Simulation summary

* NiFe2Ru(110) surface (P4/mmm, no. 123), 8.4-Å-thick slab: PBE average nearest-neighbor distance 2.461 angstrom, distance between the top and bottom atomic planes of the slab 6.592 angstrom, closest atom–atom distance 2.435 angstrom
* ZnMg2O3(001) surface (I4/mmm, no. 139), 6.3-Å-thick slab: PBEsol average nearest-neighbor distance 2.094 angstrom, distance between the top and bottom atomic planes of the slab 4.301 angstrom, closest atom–atom distance 2.068 angstrom
* PtSeTe(11-20) surface (P3m1, no. 156), 3.9-Å-thick slab: PBEsol average nearest-neighbor distance 2.425 angstrom, distance between the top and bottom atomic planes of the slab 2.993 angstrom, closest atom–atom distance 2.348 angstrom
* IrRu(11-20) surface (R-3m, no. 166), 6.7-Å-thick slab: PBEsol average nearest-neighbor distance 2.570 angstrom, distance between the top and bottom atomic planes of the slab 5.111 angstrom, closest atom–atom distance 2.552 angstrom